Calculated properties

orthorhombic Sc3Cu2Ga3 [Cmcm, orthorhombic], Hf substituting for Sc (next to 4 Cu, 7 Ga and 4 Sc), 1/18 substitution by DFT-HSE06 → ΔE_sub 0.38 eV
vacancy-ordered double perovskite Rb2ZrCl6 by DFT-PBEsol → formation energy from the elements -2.02 eV atom⁻¹
orthorhombic BaCaZnBi2 [Cmc2_1, orthorhombic] by r2SCAN+SOC → computed bandgap 0.00 eV
Mg2Pb4S5Se [Pmm2], neutral S vacancy (site 2 of 5), 24-atom cell, from the pure elements by PET-OMAD-S (machine-learned potential) → formation energy 2.45 eV
cubic Zr3SnO8 [P-43m, cubic] by MACE-MPA-0 (machine-learned potential) → VRH shear modulus G 44.89 GPa, VRH Young's modulus 126.1 GPa, c11 344.9 GPa, c12 157.6 GPa, c44 26.08 GPa, Poisson's ratio νH in the Hill approximation 0.405
trigonal Ta2C (10-10) [P-31m, trigonal], d_slab = 7.8 Å by PET-OMat-S (machine-learned potential) → E_surf 3.13 J/m2
monoclinic InSn3Bi [P2_1/m, monoclinic] by DFT-PBEsol → density of states within about 0.2 eV of the Fermi energy 0.522 states/eV per atom
tetragonal Pt5GaAs [P4/mmm, tetragonal], neutral interstitial H, supercell size: 28 atoms, reference: pure elements by DFT-HSE06 (remark: doubtful: it includes the strain energy of another functional's geometry) → formation energy 2.21 eV
monoclinic Ca3V2O8 [C2/m, monoclinic], Zr substituting for vanadium, 1/8 substitution by DD-RSH-CAM → computed gap between the highest occupied and lowest unoccupied levels 4.168 eV, total magnetization of the cell 1 μ_B, highest spin magnetic moment among all atomic sites 0.843 μ_B
orthorhombic Cr2B (010), d_slab = 7.3 Å by TASK → density of states within about 0.2 eV of the Fermi energy 0.904 states/eV per atom
SrAgCu2Sb2 [P-3m1], (10-10) surface, 3.8 Å film by WC (remark: doubtful: it includes the strain energy of another functional's geometry) → E_surf 1.02 J/m2
tetragonal MgZr3Co2 (110) [P4/mmm, tetragonal], d_slab = 4.3 Å by DFT-r2SCAN → density of states within about 0.2 eV of the Fermi energy 0.668 states/eV per atom, spin polarization P close to the Fermi level -13.70 %, highest spin magnetic moment among all atomic sites 0.707 μ_B
Sr3TaGa2O9 [P-3m1], neutral Sr vacancy (site 1 of 2), 30-atom cell by DFT-r2SCAN → mean radial shift ⟨Δr⟩ of the defect's first neighbours (negative if inward) 0.036 Å, maximum host-atom displacement 0.115 Å
cubic SrYPb6 [Fm-3m, cubic], Sn substituting for Pb, 1/24 substitution by MS1 → ΔE_sub -0.04 eV
tetragonal Ti6Ga2N [P4/mmm, tetragonal], neutral Ga on the Ti site (14-fold site), supercell size: 36 atoms, reference: pure elements by DFT-r2SCAN → formation energy 2.50 eV
Zr4NiP [P4/mcc], Pt substituting for Ni, 25% Pt by DFT-r2SCAN → density of states within about 0.4 eV of the Fermi energy 0.828 states/eV per atom